Si: the Si(001) surface with 1 C, 2 O and 3 H added, structure ce36dc was studied in PBEsol, where its energy from the start equals 0.61 eV.